Simulation summary

crystal & symmetry & system & functional & result \\
\hline
SnPO3F & P2_1/c, no. 14 & (010) surface plane & r2SCAN+rVV10 & IP 6.7 eV \\
Ba2ZnAs2 & Ibam, no. 72 & - & DFT (r2SCAN) & E_f -1.2 eV/atom \\
CuAsSe & Pbcn, no. 60 & (100) surface plane & DFT (r2SCAN) & specific surface energy 0.3 J/m² \\
TaAg2 & P6/mmm, no. 191 & (21-30) surface plane & DFT (r2SCAN) & specific surface energy 1.8 J/m² \\
Fe3Pd4Cu & P4/mmm, no. 123 & - & DFT (r2SCAN) & net spin moment 1.3 μB per atom \\
cubic perovskite BaNbO3 & - & - & DFT (r2SCAN) & net spin moment 0.0 μB per atom \\
MnFe4Ge6 & C2, no. 5 & - & DFT (r2SCAN) & atomic volume 15 A^3/atom \\
ZrTiCo2 & Fm-3m, no. 225 & - & DFT (r2SCAN) & shear modulus G 70 GPa; E 180 GPa \\